Calculated properties

1. reaction MoOF4 + (CH3)3CNH2 → MoO((CH3)3CNH)F3 + HF in the gas phase: PBE0-D3(BJ)//ωB97X-D3(BJ) (remark: the same calculation in ωB97M-V missed its lab check on activation energies) singlet TS enthalpy relative to isolated reactants (T = 298 K) 17.1 kJ/mol
2. vapor-phase conversion of Si(CH3)4 and SiH3N(CH3)2 into Si(CH3)3(N(CH3)2) and SiH3CH3 via exchange of ligands: ωB97M-V//ωB97X-D3(BJ) (remark: not checked against measurements) singlet TS enthalpy relative to isolated reactants (T = 298 K) 203.9 kJ/mol
3. the gas-phase protolysis Ti(N(CH3)2)3Cp + N2H4 → Ti(N(CH3)2)2(NH2NH)Cp + HN(CH3)2: PW6B95-D3(BJ)//ωB97X-D3(BJ) (remark: the same calculation in ωB97M-V missed its lab check on activation energies) singlet TS enthalpy relative to isolated reactants (T = 298 K) 62.7 kJ/mol
4. vapor-phase conversion of SiH3N(CH3)2 and Ga(CH3)3 into SiH2(CH3)(N(CH3)2) and GaH(CH3)2 via exchange of ligands: ωB97M-V//ωB97X-D3(BJ) (remark: not checked against measurements) singlet TS enthalpy relative to isolated reactants (T = 298 K) 75.9 kJ/mol